Mn4Ti6ZrHf in I4/mmm
functional: AM05
DOS within ~0.4 eV of EF: 1.242 states/eV per atom